Calculated properties

Within LDA, a neutral N vacancy (site 3 of 8) in SiGe5N8 (space group Pm) (28-atom cell) (remark: doubtful) is found to have a total spin magnetic moment of the cell of 0.168 Bohr magnetons and a largest atomic spin magnetic moment of 0.052 Bohr magnetons.
Within LDA, a Sb substitutional on Si (Sb_Si) (site 1 of 2) in ordered Sn0.5Si0.5C (space group No. 156) (1 in 8) is found to have a theoretical largest energy gap near the Fermi level of 0.646 eV and a theoretical energy of the lowest unoccupied state relative to the highest occupied state of 0.000 eV.